First-principles data

compound; system; theory; remark; net Mo growth per cycle at 300 °C [atoms/nm²]; net Mo growth per cycle at 400 °C [atoms/nm²]
thermal ALD of molybdenum films on Mo(110) from MoF5, with CH3CH2OH as the second reactant; doses: 10 Pa for 2 s then 100 Pa for 10 s, with 5 s purges; a mean-field microkinetic model on r2SCAN+rVV10//rev-vdW-DF2 (worse than guessing on published processes); "this model missed its lab check; no growth of Mo, with solid MoF3 favoured; that may be false, as this functional puts deposition too far uphill"; 0.00; 0.00